crystal & symmetry & theory & minimum lithium–sulfur bond distance d_min [Å] & minimum lithium–tellurium bond distance d_min [Å] \\
\hline
Li₆Te₂S & No. 139 & r²SCAN & 2.60 & 2.76 \\